r²SCAN gives hafnium interstitial in amorphous WN (seeded in the largest open-volume sites and relaxed, site-averaged) (remark: a learned potential made the glass) a Bader charge of Hf at the saddle point of the lowest-barrier hop of 2.12 e, a QTAIM atomic volume of Hf at the saddle point of the hop with the smallest migration barrier of 11.8 Å³, a magnetic moment on Hf at the transition state for the lowest-energy-barrier hop of 0.0 Bohr magnetons and a nearest-neighbor distance of Hf at the saddle point of the lowest-barrier hop of 2.12 Å.

r²SCAN on r²SCAN+rVV10 geometries predicts that a Hf atom (in Cl3Hf; bonded to 3 Cl, and to 2 O of the surface) of the adsorbed product of the step O-H* + HfCl4 → O-HfCl3* + HCl on hydroxylated anatase TiO<sub>2</sub>(001) surface (4.7 terminal OH/nm²) (coverage = 0.78/nm2) (remark: the real surface's full reconstruction is left out; the product may have lower forms) has a Bader charge on Hf in the ground state of 2.47 e, a Bader charge of Hf with the core hole (hole charge included) of 2.53 e and a Bader electrons gained by the adsorbate upon core-hole creation (overestimates the charge transfer) of 0.34.

r²SCAN gives hafnium interstitial in amorphous W<sub>2</sub>N (seeded in the largest open-volume sites and relaxed, site-averaged) (remark: a learned potential made the glass) a Bader charge of Hf at the saddle point of the lowest-barrier hop of 1.97 e, a QTAIM atomic volume of Hf at the saddle point of the hop with the smallest migration barrier of 12.9 Å³, a magnetic moment on Hf at the transition state for the lowest-energy-barrier hop of 0.0 Bohr magnetons and a nearest-neighbor distance of Hf at the saddle point of the lowest-barrier hop of 2.04 Å.

r²SCAN on r²SCAN+rVV10 geometries predicts that a Hf atom (in a molecule with no bond to the surface; bonded to 4 N) of intact adsorbed Hf(NEtMe)4 on OH-terminated α-cristobalite SiO<sub>2</sub>(101) bearing 4.9 single Si–OH groups per square nanometer (coverage = 0.61/nm2) (remark: at best metastable, as a reacted form is lower) has a Bader charge on Hf in the ground state of 2.31 e, a Bader charge of Hf with the core hole (hole charge included) of 2.30 e and a Bader electrons gained by the adsorbate upon core-hole creation (overestimates the charge transfer) of 0.06.